La2HfN2Se2 (space group I4/mmm)
functional: HSE06 with spin–orbit coupling
undoped thermopower at 900 K with ∇T along a: -230 μV/K
c-axis Seebeck coefficient αc (undoped, T = 900 K): 491 μV/K

YCoTeO6 (space group P-31c)
functional: r²SCAN+U
highest LO frequency of the IR-active modes: 747 1/cm

La3Si2O8F (space group C2/c)
functional: DFT-r2SCAN
per-axis rms displacement of La atoms from equilibrium at 0 K: 0.034 Å
per-axis rms displacement of Si atoms from equilibrium at 0 K: 0.041 Å
per-axis rms displacement of O atoms from equilibrium at 0 K: 0.058 Å
per-axis rms displacement of F atoms from equilibrium at 0 K: 0.071 Å

TlNO2 (space group P3_121)
functional: DFT-r2SCAN
remark: signs depend on the cell's orientation
purely electronic Pockels coefficient r41: 0.00 pm/V
purely electronic Pockels coefficient r11: -0.30 pm/V